First-principles data

HSE06 run on Cs2Li2TiSe4 (C222) finished: median optical transition energy = 6.702 eV
r²SCAN0 run on Sc4Si3GeO14 (R-3m) finished: median optical transition energy = 12.73 eV
r2SCAN run on La3AgO6 (P2/m) finished: median optical transition energy = 6.894 eV
TM run on FeIn3 (P42/mnm) finished: median optical transition energy = 2.101 eV
HSE06 run on ordered ZnS0.25Se0.75 (Cm) finished: median optical transition energy = 6.874 eV
HSE06 run on SrYLuF8 (C2) finished: median optical transition energy = 15.24 eV, formation energy referenced to the C2/m phases of SrY2F8 and SrLu2F8 = 0.228 meV/atom
optPBE-vdW run on Li2CdGeO4 (Pmn21), Zn_Cd, 1 in 4 finished: median optical transition energy = 8.846 eV
r2SCAN run on AgLiCdSiSeS3 (P1) finished: median optical transition energy = 6.375 eV, formation energy referenced to the I-4 phases of AgLiCdSiS4 and AgLiCdSiSe4 = 2.540 meV/atom
r2SCAN run on FeRu3Al12 (Amm2) finished: median optical transition energy = 2.977 eV, formation energy referenced to the P42/mnm phases of FeAl3 and RuAl3 = 4.703 meV/atom
HSE06+D3 run on TeSe3O8 (Pm) finished: median optical transition energy = 8.818 eV
LC-ωPBE run on Na2Te2AsPO10 (P1) finished: median optical transition energy = 15.91 eV
HSE06 run on BaSrGeAs2 (P21) finished: median optical transition energy = 3.621 eV
mTASK run on PbCdSnSe3 (C2) finished: median optical transition energy = 3.653 eV
r2SCAN run on cotunnite hafnia finished: median optical transition energy = 9.483 eV
HSE06 run on Bi4O7 (P-1) finished: median optical transition energy = 6.894 eV
mTASK run on Zn2CdS2Se (Cmc21) finished: median optical transition energy = 7.906 eV
PBEsol0 run on LaCuSO (R3m) finished: median optical transition energy = 7.502 eV
PBEsol run on BaSnF6 (barium hexafluorostannate) (R-3m) finished: median optical transition energy = 12.75 eV
r²SCAN+D3(BJ) run on HfSSe (P21/m) finished: median optical transition energy = 4.327 eV
DD-r²SCANH run on BaAu2SiS2Se2 (P21212) finished: median optical transition energy = 6.427 eV
M11 run on Yb2O2Se (ytterbium oxyselenide) (P-3m1) finished: median optical transition energy = 12.80 eV
HLE16 run on IrAsSe (P213) finished: median optical transition energy = 3.095 eV
r2SCAN run on Cu4In4SeS7 (Imm2) finished: median optical transition energy = 4.496 eV, formation energy referenced to the P-4m2 phases of CuInS2 and CuInSe2 = 3.329 meV/atom
r2SCAN run on In3AgGa4S8 (P4/m) finished: median optical transition energy = 3.938 eV, formation energy referenced to the I4/mcm phases of InGaS2 and AgGaS2 = 23.62 meV/atom